{"compound": "low-cristobalite SiO₂(101) (single-silanol coverage: 4.9 nm⁻²)", "system": "band of the Si-O stretch of OH bonded to Si (mixed with the bend of OH bonded to Si; motion of the slab's own bonds; the lower in wavenumber of 2 such; 3 modes per cell) at the reacting site before the step O-HfCl3* + glycol → O-HfCl2(OCH2CH2OH)* + HCl (earlier: HfCl4 binds at O-H and loses Cl as HCl), simulation cell of 1.6 nm²", "method": "PBEsol", "remark": "such values missed their lab check in r2SCAN+rVV10", "harmonic wavenumber (intensity-weighted mean) [cm-1]": 905}